First-principles data

Zr4In2CO (P-3m1)
functional: r2SCAN
density of states within about 0.2 eV of the Fermi energy: 0.479 states/eV per atom

tetragonal Al$_{2}$Fe$_{3}$Ti (P4/mmm)
functional: WC
density of states within about 0.2 eV of the Fermi energy: 0.970 states/eV per atom
degree of spin polarisation around E$_{F}$: -54.59 %
largest single-site spin moment (m$_{max}$): 0.910 μB

cubic Pt$_{3}$Mo (Pm$\bar{3}$m), fixed CrPt$_{3}$ cell
functional: PBEsol
density of states within about 0.2 eV of the Fermi energy: 1.284 states/eV per atom
average band velocity magnitude at E$_{F}$: 3.165 10⁵ m/s
degree of spin polarisation around E$_{F}$: 0.31 %
largest single-site spin moment (m$_{max}$): 0.780 μB

tetragonal In$_{4}$CuAg (P4/mmm)
functional: PBEsol
density of states within about 0.2 eV of the Fermi energy: 0.352 states/eV per atom
Voigt–Reuss–Hill shear modulus: 24.89 GPa
VRH Young's modulus: 66.09 GPa
C11: 98.87 GPa
C12: 43.07 GPa
C13: 49.96 GPa

BeTa (Cmcm), on the lattice of BeZr
functional: r2SCAN
density of states within about 0.2 eV of the Fermi energy: 0.664 states/eV per atom
average band velocity magnitude at E$_{F}$: 4.686 10⁵ m/s
directionally averaged bare plasma frequency: 5.074 eV
direction-averaged ρλ: 9.670 10⁻¹⁶ Ω m²

monoclinic MoW$_{2}$TaP$_{4}$ (C2)
functional: optB88-vdW
density of states within about 0.2 eV of the Fermi energy: 0.516 states/eV per atom

GeSi4C5 (Cm)
functional: HSE06
density of states within about 0.2 eV of the Fermi energy: 0.114 states/eV per atom

TiNiCuAl (F-43m), +1% biaxial strain in the (001) plane
functional: HSE12s
density of states within about 0.2 eV of the Fermi energy: 0.349 states/eV per atom
average band velocity magnitude at E$_{F}$: 4.462 10⁵ m/s
elastic strain energy: 1.272 meV per atom
mean in-plane stress (negative in compression): 1.683 GPa

orthorhombic CuPd$_{3}$ (Pmmm)
functional: r2SCAN
density of states within about 0.2 eV of the Fermi energy: 1.411 states/eV per atom
average band velocity magnitude at E$_{F}$: 2.361 10⁵ m/s
directionally averaged bare plasma frequency: 5.168 eV
direction-averaged ρλ: 7.040 10⁻¹⁶ Ω m²

Mg2YAg3 (P4/mmm)
functional: HSE06
density of states within about 0.2 eV of the Fermi energy: 0.399 states/eV per atom

orthorhombic V$_{3}$W$_{2}$ (Fmmm), fixed Ta$_{2}$V$_{3}$ cell
functional: r²SCAN+SOC
density of states within about 0.2 eV of the Fermi energy: 1.074 states/eV per atom

hexagonal ordered Sn$_{0.5}$Ge$_{0.5}$ (P6$_{3}$mc), -0.5% strain applied along the [0001] axis
functional: HSEsol
density of states within about 0.2 eV of the Fermi energy: 0.011 states/eV per atom

orthorhombic AgCuCa (Imma)
functional: LDA
density of states within about 0.2 eV of the Fermi energy: 0.611 states/eV per atom

trigonal GaSiSb (P$\bar{3}$m1)
functional: WC
density of states within about 0.2 eV of the Fermi energy: 0.070 states/eV per atom

tetragonal Mo$_{2}$W (P4/nmm)
functional: r2SCAN
remark: doubtful
density of states within about 0.2 eV of the Fermi energy: 0.495 states/eV per atom

orthorhombic Nb$_{4}$CN$_{3}$ (Pmm2)
functional: PBEsol
density of states within about 0.2 eV of the Fermi energy: 0.385 states/eV per atom
Voigt–Reuss–Hill shear modulus: 201.2 GPa
VRH Young's modulus: 500.1 GPa
Poisson's ratio (Voigt–Reuss–Hill average): 0.243
v$_{L}$ (polycrystal): 8.505 km/s
polycrystalline transverse sound velocity: 4.955 km/s

hexagonal CuInCa$_{2}$P$_{2}$ (P$\bar{6}$m2)
functional: r²SCAN+SOC
density of states within about 0.2 eV of the Fermi energy: 0.391 states/eV per atom

cubic SnNbBa$_{2}$O$_{6}$ (Fm$\bar{3}$m)
functional: r²SCAN+D3(BJ)-ATM
density of states within about 0.2 eV of the Fermi energy: 0.177 states/eV per atom

NiRh2Ga3 (P4/mmm)
functional: rSCAN
density of states within about 0.2 eV of the Fermi energy: 0.457 states/eV per atom

orthorhombic ordered TiGe$_{0.5}$Si$_{1.5}$ (Pmm2)
functional: LDA
density of states within about 0.2 eV of the Fermi energy: 0.479 states/eV per atom

BaPtZn2Ga (I4mm)
functional: MS0
density of states within about 0.2 eV of the Fermi energy: 0.490 states/eV per atom

RbF2 (I4/mmm), +1% uniaxial strain along [100]
functional: PBEsol
density of states within about 0.2 eV of the Fermi energy: 1.251 states/eV per atom
average band velocity magnitude at E$_{F}$: 1.502 10⁵ m/s
elastic strain energy: 0.122 meV per atom
axial stress under uniaxial loading (tensile positive): 0.275 GPa

trigonal ytterbium oxide selenide (Yb$_{2}$O$_{2}$Se) (P$\bar{3}$m1)
functional: PBEsol
remark: 4f levels left out
density of states within about 0.2 eV of the Fermi energy: 3.949 states/eV per atom

tetragonal PdTa$_{2}$ (I4/mmm)
functional: AM05
density of states within about 0.2 eV of the Fermi energy: 0.866 states/eV per atom
average band velocity magnitude at E$_{F}$: 4.029 10⁵ m/s

trigonal AlGeSb (P$\bar{3}$m1), fixed GaGeSb cell
functional: optPBE-vdW
density of states within about 0.2 eV of the Fermi energy: 0.088 states/eV per atom

orthorhombic WOF$_{3}$ (Cmcm), (100) biaxial strain, ε = +0.8%
functional: rVV10
density of states within about 0.2 eV of the Fermi energy: 0.878 states/eV per atom
elastic strain energy: 2.084 meV per atom
mean in-plane stress (negative in compression): 3.156 GPa

TiRhAl2 (P4mm), on the lattice of TiAgAl2
functional: AM05
density of states within about 0.2 eV of the Fermi energy: 0.796 states/eV per atom
average band velocity magnitude at E$_{F}$: 2.487 10⁵ m/s

hexagonal zirconium disilicide (ZrSi$_{2}$) (P6$_{4}$22)
functional: HISS+SOC
density of states within about 0.2 eV of the Fermi energy: 0.304 states/eV per atom

trigonal Pb$_{2}$SSe$_{2}$Te (P3m1)
functional: rVV10
density of states within about 0.2 eV of the Fermi energy: 0.263 states/eV per atom

monoclinic SnSTe (C2/m)
functional: LDA
density of states within about 0.2 eV of the Fermi energy: 0.271 states/eV per atom

orthorhombic PdAu (Pmmn), fixed AuCu cell
functional: r²SCAN+SOC
remark: doubtful: it relaxed to a cell whose proportions differ from the given one's by over 8%
density of states within about 0.2 eV of the Fermi energy: 0.631 states/eV per atom
average band velocity magnitude at E$_{F}$: 4.748 10⁵ m/s

2H-NbS2 (P63/mmc), +2.25% shear strain between [1-100] and [0001]
functional: MS1
density of states within about 0.2 eV of the Fermi energy: 0.885 states/eV per atom